Simulation summary

DFT (r2SCAN) run on Fe62B28Si10 amorphous alloy (remark: a learned potential made the glass) finished: ρ = 6.750 g/cc, mean coordination number = 11.7, avg. bond length = 2.413 Å, formation energy per atom (E_form) = -0.0418 eV atom⁻¹
r2SCAN with HSE06's shift run on amorphous 64.3SiO2–19Na2O–16.7MgO (mol%) (remark: a learned potential made the glass) finished: calculated E_Tauc = 5.73 eV, n(633 nm) = 1.512